Formula; Space group; Case; Method; Remark; Result
Sm2O3; C2/m; (20-1) surface; HSE06, as a correction to r²SCAN; 4f levels left out; "ionisation energy calculated with HSE06 6.91 eV; electron affinity (EA) from the HSE06 hybrid functional 1.64 eV"
CdNdCsTe3 (010); Cmcm, orthorhombic; -; HSE06, as a correction to r²SCAN+rVV10; 4f levels left out; "ionisation energy calculated with HSE06 3.24 eV; electron affinity (EA) from the HSE06 hybrid functional 1.25 eV"
Ba2SbH (001); P4/nmm, tetragonal; against: InP; HSE06, as a correction to r²SCAN+rVV10; -; "ionisation energy calculated with HSE06 2.69 eV; electron affinity (EA) from the HSE06 hybrid functional 1.50 eV"
BeGeN2 (010); Pna21, orthorhombic; atoms: as cut; HSE06, as a correction to r²SCAN+rVV10; -; "ionisation energy calculated with HSE06 6.36 eV; electron affinity (EA) from the HSE06 hybrid functional 1.30 eV"
Cr2TeO6 (110); P42/mnm, tetragonal; -; HSE06, as a correction to r²SCAN+U+rVV10; -; "ionisation energy calculated with HSE06 8.21 eV; EA (HSE06, most stable surface) 4.70 eV"
Ti2Sm2O5S2 (001); I4/mmm, tetragonal; -; HSE06, as a correction to r²SCAN+rVV10; 4f levels left out; "ionisation energy calculated with HSE06 6.76 eV; electron affinity (EA) from the HSE06 hybrid functional 4.78 eV"
ScCl3 (0001); R-3, rhombohedral; -; HSE06, as a correction to r²SCAN+rVV10; -; "ionisation energy calculated with HSE06 8.90 eV; electron affinity (EA) from the HSE06 hybrid functional 3.74 eV"
HgGa2S2; R-3m; (0001) surface; HSE06, as a correction to r²SCAN+rVV10; -; "ionisation energy calculated with HSE06 5.50 eV; EA (HSE06, most stable surface) 3.94 eV"